Calculated properties

[r²SCAN] tetragonal ordered MgSe0.5S0.5 (P-4m2, no. 115): static dielectric constant ε0 = 6.5
[r²SCAN+rVV10 and HSE06] beta-ReCl4: static dielectric constant ε0 = 5.7
[r²SCAN and r²SCAN+rVV10] tetragonal Ba5OS4 (I4, no. 79): static dielectric constant ε0 = 20.4
[r²SCAN] orthorhombic Ca2PtO4 (Pbam, no. 55): static dielectric constant ε0 = 11.0
[r²SCAN and HSE06] Sr2HoRuO6 (P21/c): static dielectric constant ε0 = 21.8
[r²SCAN] rhombohedral K4Ru(NO2)6 (R-3, no. 148): static dielectric constant ε0 = 5.5
[r²SCAN] ZnGeO3 ilmenite: static dielectric constant ε0 = 14.1
[r²SCAN] monoclinic BiGa2Al(BO3)4 (C2, no. 5): static dielectric constant ε0 = 13.0
[r²SCAN+U and HSE06] triclinic Mg7FeSi4O16 (P-1, no. 2): static dielectric constant ε0 = 7.0
[r²SCAN] Ba2Ag2TeSeF2 (P4mm): static dielectric constant ε0 = 13.9
[r²SCAN] SrLaInO4 (Pca21): static dielectric constant ε0 = 17.8
[r²SCAN+U and HSE06] VS3O9 (Cc): static dielectric constant ε0 = 12.8
[r²SCAN] SrB2C2 (I4/mcm): static dielectric constant ε0 = 17.8
[r²SCAN] triclinic Na2Zn(SeO4)2·2H2O (P-1, no. 2): static dielectric constant ε0 = 7.8
[r²SCAN] SrIr2P2 (P3221): static dielectric constant ε0 = 45.7
[r²SCAN] RhSbAs (P21/c): static dielectric constant ε0 = 34.6
[r²SCAN] monoclinic DyTiO3Cl (C2/m, no. 12): static dielectric constant ε0 = 19.7
[r²SCAN and r²SCAN+rVV10] SnICl (Pnma): static dielectric constant ε0 = 39.2
[r²SCAN] monoclinic ZnB2S4O16 (P2_1/c, no. 14): static dielectric constant ε0 = 5.5
[r²SCAN+U] Bi2CoAlO6 (R3): static dielectric constant ε0 = 48.1
[r²SCAN] monoclinic NaY(PO4)F (C2/m, no. 12): static dielectric constant ε0 = 10.0
[r²SCAN] tetragonal PtTiO4 (I4_1md, no. 109): static dielectric constant ε0 = 36.2
[r²SCAN] trigonal BaSrZn2O2Te2 (P3m1, no. 156): static dielectric constant ε0 = 11.2
[r²SCAN and HSE06] triclinic BaAg2CuV2O8 (P-1, no. 2): static dielectric constant ε0 = 11.5